First-principles data

crystal, space group, case, functional, 50% thermal conductivity accumulation frequency [cm⁻¹], 90% thermal conductivity accumulation frequency [cm⁻¹]
TlCuPO4, C2/c, at 300 K, r²SCAN, 51, 316
Sm₄O₄Se₃, Amm2, evaluated at temperature T = 300 K, r²SCAN, 54, 182
InS, C2/m, at 300 K, r²SCAN+rVV10, 44, 105
BaSiTeO₆, P-31c, evaluated at temperature T = 300 K, r²SCAN, 79, 214
Hf₂RuPdSb₂, I-42d, evaluated at temperature T = 300 K, r²SCAN, 58, 126
BaSr₂Bi₂, P-3m1, evaluated at temperature T = 300 K, r²SCAN+rVV10, 26, 57
thallium bismuth selenide, R-3m, evaluated at temperature T = 300 K, r²SCAN+rVV10, 28, 106
Nb₂Ru₃Sn₂, R3m, evaluated at temperature T = 300 K, r²SCAN, 71, 170
HgGa₄As₄Se, R3m, evaluated at temperature T = 600 K, r²SCAN+rVV10, 78, 141
Ca3MoO6, P21/c, at 300 K, r²SCAN, 66, 293
LaOSe, Cmce, evaluated at temperature T = 600 K, r²SCAN, 59, 320
orthorhombic MnCoSi, -, evaluated at temperature T = 600 K, r²SCAN, 93, 181